DFT results

1. polar o-phase (Pca21) ZrO2 (101) film with 8 layers of metal ions and vacuum on both sides, polar axis c, at -3% biaxial strain, bare, faces named by its polarization as cut: r2SCAN+rVV10 (remark: not checked against measurements) energy of the equally strained crystal that it was cut from relative to the bulk monoclinic (P21/c) phase without strain 111.8 meV per cation
2. free-standing (110) slab of tetragonal (P42/nmc) HfO2 with 6 cation layers, indexed on a 3.6 × 3.6 × 5.2 Å cell, at -1.5% biaxial strain, bare: HSE06 on r2SCAN+rVV10 geometries (remark: not checked against measurements) energy of the equally strained crystal that it was cut from relative to the bulk monoclinic (P21/c) phase without strain 180.1 meV per cation